1. unsupported 4-cation-layer (011) slab cleaved from ferroelectric o-HfO$_{2}$ (Pca21), polar axis: c, cell area: 37 Å², adsorbed H$_{2}$O: 3 per face, H⁺ moved from positive to negative face: 1: r²SCAN on r²SCAN+rVV10 geometries (remark: not checked against measurements) γ$_{surf}$ (mean of both faces, relative to the crystal and free H2O at 0 K) -0.17 J/m2, total energy referenced to the bulk monoclinic (P21/c) crystal and isolated H$_{2}$O molecules at T = 0 K -36.0 meV per cation, energy of the parent bulk crystal relative to the bulk monoclinic (P21/c) phase 61.7 meV per cation, reaction energy per cell of the bare film taking up H$_{2}$O (negative when exothermic) -9.450 eV
2. In-Ga-Zn oxide (amorphous, 10:1:1 metal atomic ratio), O atom (bonded to 3 In at 2.06 to 2.11 Å) (the higher in coupling of 2 such), pristine, quenched model 1: HSE06 on r²SCAN geometries (remark: such values missed their lab check; a learned potential made the glass) ¹⁷O quadrupole coupling C_Q (eQV_zz/h) 6.32 MHz
3. amorphous indium zinc oxide with an atomic In:Zn ratio of 1:2, O atom (neighbours Zn at 2.00 Å (which has 4 O), In at 2.08 Å (5 O), In at 2.10 Å (6 O), Zn at 2.39 Å (5 O); 2.55 Å from the defect) at an O vacancy holding two H (charge 0; as two H on metals; the missing O was bonded to 2 In and 2 Zn; nearest metals Zn at 1.9 Å, In at 2.1 Å, In at 2.2 Å, Zn at 3.0 Å and Zn at 3.3 Å): r²SCAN (remark: not checked against measurements; a learned potential made the glass; with the core hole its sign may differ) initial-state O 1s core-level binding energy shift relative to the O average in the defect-free film -0.44 eV, initial-state O 1s core-level binding energy shift relative to the same atom in the defect-free structure -0.59 eV
4. non-crystalline InGaZnO$_{4}$ formed by cooling at 270 kelvin per picosecond, O atom (bonded to 1 In, 1 Ga and 1 Zn; 2.75 Å from the defect) at an O vacancy (charge +2; the missing O was bonded to 2 In and 2 Zn; nearest metals Zn at 1.6 Å, Zn at 1.9 Å, In at 2.5 Å, In at 2.6 Å and Ga at 3.0 Å): LAK on r²SCAN geometries (remark: such values missed their lab check; a learned potential made the glass; includes a lasting rearrangement of the glass; the sign means little, as η is near 1) ¹⁷O quadrupole coupling C_Q (eQV_zz/h) -3.73 MHz
5. freestanding (100)-oriented rutile SnO$_{2}$ (P42/mnm) film 6 cation layers thick, 2×1 cell, with 1 × (O replaced by 2 Cl) on each face per 30 Å² cell: r²SCAN+rVV10 (remark: not checked against measurements) γ$_{surf}$ (mean of both faces, relative to the crystal and free HCl and H2O at 0 K) 0.91 J/m2, energy relative to the bulk rutile (P42/mnm) phase and free HCl and H2O at 0 K 288.4 meV per cation, reaction energy ΔE$_{r}$ of the pristine film with HCl, releasing H$_{2}$O, per O replaced by 2 Cl (negative if favourable) -1.460 eV, abs(E$_{vac}$(top face) − E$_{vac}$(bottom face)) 0.00 eV, Δ(E$_{vac}$ − E$_{VBM}$) relative to the bare film (bulk VBM, mean of the two faces) 0.36 eV
6. shorted parallel-plate capacitor made of (0001)-oriented WZ Al$_{0.67}$Sc$_{0.33}$N and (111)-oriented, titanium-terminated TiN electrodes, 8 cation planes thick, ordered alloy with zigzag chains of the rarer cation, at -2% biaxial strain, rock-salt TiN strained to fit the film, abrupt single-domain model: HSE06 band edges on the r²SCAN+rVV10 line-up (remark: this method missed its lab check; the electrode is strained by up to 7.5%) electron Schottky barrier height with polarization pointing away from the interface 1.24 eV, Φ$_{n}$ (P pointing toward the interface) 2.44 eV, p-type Schottky barrier with polarisation pointing away from the interface 3.37 eV, p-type Schottky barrier with polarisation pointing towards the interface 2.17 eV
7. orthorhombic B1 Ta1 (No. 63), (101) single crystal, transport along [10$\bar{1}$], fully diffuse surface scattering (p = 0): r²SCAN + a Boltzmann size-effect model (remark: not checked against measurements; its bulk resistivity comes from a calculation that missed its lab check) resistivity at 295 K for a film thickness of 5 nm 22.0 μΩ·cm, resistivity at 295 K for a film thickness of 10 nm 16.1 μΩ·cm, resistivity at 295 K for a film thickness of 20 nm 12.9 μΩ·cm
8. AlB2-type ScB$_{2}$ (No. 191), r²SCAN geometry: PBEsol average carrier speed at the Fermi level 6.28 ×10⁵ m/s